DFT results

Calculations on N on O's site next to N on O's site in monoclinic HfO2 (P21/c) (on the O site with 3 Hf neighbours at a mean 2.08 Å and the O site with 3 Hf neighbours at a mean 2.08 Å, net spin 0 μB at charge 0 and 1 μB at charge -1, in a metastable form at charge -1) with HSE06 (remark: it has rearranged away from the named sites; one charge is never the lowest (negative U); such energies were too low in their lab check) yield a vertical photoionisation energy for electron release from charge state -1 of 2.03 eV.